Computed values

formula & symmetry & theory & remark & total magnetic moment per atom [μB/atom] \\
\hline
monoclinic NaTaWN₄ & P2₁, #4 & r2SCAN & - & 0.0 \\
Mn2HgSn & P4/mmm & r²SCAN+rVV10 & - & 0.0 \\
orthorhombic manganese molybdate & Pnma, #62 & r2SCAN & - & 0.0 \\
MgTaO3 & P21/c & r2SCAN & - & 0.0 \\
monoclinic Ga₂SnO₃ & P2₁, #4 & r²SCAN+rVV10 & - & 0.0 \\
orthorhombic MnGaO₃ & Pnma, #62 & r2SCAN & the magnetic order is undecided & 0.8 \\
monoclinic NiCo₂SnO₆ & C2/m, #12 & r²SCAN+U+rVV10 & the magnetic order is undecided & 0.2 \\
rhombohedral LaCoInO₅ & R3, #146 & r²SCAN+U & the magnetic order is undecided & 0.1 \\
monoclinic Au₃BO₄ & C2, #5 & r2SCAN & - & 0.0 \\
hexagonal Mg₃MoN₄ & P6₃mc, #186 & r2SCAN & - & 0.0 \\
monoclinic FeScRuO₅ & P2/m, #10 & r²SCAN+U & - & 0.0 \\
Fe3GaO6 & Ia-3 & r²SCAN+U & - & 0.0 \\
rhombohedral YHf₃N₃ & R3̄m, #166 & r2SCAN & - & 0.0 \\
tetragonal RbLi₅Ca₃B₂₁F₆ & P4/mmm, #123 & r²SCAN+rVV10 & - & 0.0 \\
triclinic La₃Si₃Sb & P1̄, #2 & r2SCAN & - & 0.0 \\
triclinic K₁₃Cu₁₅Te₁₄ & P1, #1 & HSE06+D3 & - & 0.0 \\